Computed values

HISS + transition-state theory with r2SCAN prefactors run on oxygen vacancy in amorphous InGaZnO4 (cooling rate 270 K/ps), 168-atom model no. 2 (remark: a learned potential made the glass; not checked against measurements; corrected for the glass's own relaxation) finished: common logarithm of the defect's effective diffusion coefficient in cm² s⁻¹, 100 °C, E_F = E_C, trapping at charge 0 included = -27.8, common logarithm of the defect's effective diffusion coefficient in cm² s⁻¹, 200 °C, E_F = E_C, trapping at charge 0 included = -21.9, common logarithm of the defect's effective diffusion coefficient in cm² s⁻¹, 300 °C, E_F = E_C, trapping at charge 0 included = -17.9, common logarithm of the defect's effective diffusion coefficient in cm² s⁻¹, 400 °C, E_F = E_C, trapping at charge 0 included = -15.0